DFT results

Si(100)-(2×1), with one H on each dimer atom, etch step (*Si)2(*SiH)SiH + CF3(g) → (*Si)2(*SiH)Si• + CHF3(g) (CF3• taking H), 1.18 nm² cell by rev-vdW-DF2//r2SCAN+rVV10 (remark: not checked against measurements) → adsorption energy before reaction (negative if bound) -0.15 eV, reaction energy (from the separated reactants to the separated products) -1.21 eV, reaction energy (from the separated reactants to the adsorbed products, before desorption) -1.38 eV, desorption energy of the gaseous product 0.18 eV
β-Si3N4(0001) with 6.0 NH2 and 6.0 NH per nm², etch step (*N)SiF3 + HF(g) → *NH + SiF4(g) (HF breaking the last Si-N back bond; once the site has reacted with 2 HF; the site also has a dative bond), 1.50 nm² cell by ωB97M-V//r2SCAN+rVV10 (remark: not checked against measurements; other bonds change too; the reference surface relaxed to a lower form) → adsorption energy before reaction (negative if bound) -0.69 eV, reaction energy (from the separated reactants to the separated products) -0.53 eV